Computed values

PbFCl-type BiOBr
functional: r2SCAN+D3(BJ)
calculated largest spacing between adjacent energy levels near the Fermi level: 2.550 eV
calculated ε(lowest unoccupied) − ε(highest occupied): 2.550 eV
experiment: band gap 2.77 eV